Calculated properties

cubic Si(100) grown on rhombohedral PrAlO₃(011̄2), lattice match 3 | r2SCAN+rVV10 | shortest distance across 1.66 Å
cubic Li₂Se(111) grown on rhombohedral Ga₂O₃(0001) | r2SCAN+rVV10 | work of separation 1.38 J/m² | shortest distance across 1.89 Å | interface dipole -1.06 eV
Be/ZnTe(110) interface | r2SCAN meta-GGA | interface energy 1.81 J/m²
Zn₀.₄₃₇₅Mg₀.₅₆₂₅S₀.₆₈₇₅Te₀.₃₁₂₅/Zn₀.₈₇₅Cd₀.₁₂₅S₀.₂₅Se₀.₇₅ heterostructure on GaAs(001) | HSE06 + spin-orbit coupling | electron barrier from the first layer into the second -0.427 eV | hole barrier from the first layer into the second 0.327 eV | theoretical first layer's gap 2.40 eV | theoretical second layer's gap 2.30 eV